DFT results

With PBEsol, we obtain for the zinc-blende HgSe(110) surface (space group F4̄3m, No. 216) (slab thickness = 11.1 Å) an ionization potential of 5.34 eV. In the lab, HgSe (F-43m) shows an ionisation energy of 5.8 eV (photoelectric threshold).
Calculations on the monoclinic GeSiO₄(010) surface (space group P2₁/c, No. 14) (slab thickness = 8.7 Å) with PBEsol yield an ionization potential of 8.30 eV.
With r²SCAN+D4, we obtain for an atomically thin sheet of monoclinic Bi₃SbS₂TeSe₃ (space group Cm, No. 8) (layer count 2) (remark: doubtful) an ionization potential of 6.05 eV.
Calculations on an atomically thin sheet of rhombohedral Ga₂TeSe (space group R3m, No. 160) (layer count 4) with HSE06@PBE (remark: doubtful) yield an ionization potential of 4.58 eV.